| formula | symmetry | case | method | remark | hole effective mass (harmonic mean over directions) [m_e] |
|---|---|---|---|---|---|
| C5H5NO3S | No. 14 | 2 GPa | rVV10 | doubtful | 7.646 |